Crystal & Symmetry & System & Method & Remark & Defect formation energy [eV] \\
\hline
Nb8As3P5 & Amm2 & neutral Nb vacancy (site 6 of 6), 32-atom cell, from the pure elements & HSE06 hybrid DFT & doubtful: it includes the strain energy of another functional's geometry & 4.70 \\
cubic ScRhCu$_4$ & F$\bar{4}$3m & Rh$_\text{Cu}^{0}$, 24-atom cell, from the pure elements & r2SCAN meta-GGA & - & -0.20 \\
monoclinic Sn$_3$Si$_4$C$_3$ & Cm & V$_\text{Si}^{0}$ (next to 3 Si), 30-atom cell, from the pure elements & PET-MAD-S 1.6 (machine-learned potential) & - & 1.42 \\
monoclinic TaTe$_3$ & P2$_1$/m & Ta$_\text{i}^{0}$, 32-atom cell, Ta-rich & HSE06+D3(BJ) & doubtful: it includes the strain energy of another functional's geometry & 0.71 \\
triclinic Hg$_4$SSe$_2$Te & P1 & V$_\text{Se}^{0}$ (site 1 of 2), 32-atom cell, from the pure elements & MACE-MPA-0 (machine-learned potential) & - & 1.10 \\
spinel CuCo$_2$O$_4$ & - & V$_\text{Co}^{0}$, 28-atom cell, from the pure elements & r2SCAN meta-GGA & - & 3.88 \\
rhombohedral UCaO$_4$ & R$\bar{3}$m & V$_\text{Ca}^{0}$, 24-atom cell, from the pure elements & HSE06 hybrid DFT & doubtful: it includes the strain energy of another functional's geometry & 10.95 \\
rhombohedral Cs$_4$ZnAs$_2$ & R$\bar{3}$m & V$_\text{Cs}^{0}$ (4-fold site), 28-atom cell, from the pure elements & PET-OMat-S (machine-learned potential) & - & 1.04 \\